r²SCAN+rVV10 predicts that (cyclopentadienyl)tris(dimethylamido)hafnium adsorbed on a full inhibitor layer of iodoethane (bound by EtI → C2H4* + I* + ½ H2; 2.5 per nm²), less one molecule per cell, on clean Ru(0001) surface (slab cell with a surface area of 1.57 nm²) has a shortest carbon–ruthenium distance, from the molecule to the surface of 2.15 Å, a height of the precursor's Hf relative to the undisturbed layer's topmost non-H atom of 2.1 Å and a net Bader charge on the adsorbed molecule of -0.27 e.